Computed values

Task: estimate the r²SCAN+rVV10 result for AlIn₂RbCs₂Se₆ [I4/mcm].
Answer: enthalpy of formation -1.19 eV/atom

Task: estimate the r²SCAN result for Al₄Re₇Mo [Cm].
Answer: enthalpy of formation -0.29 eV/atom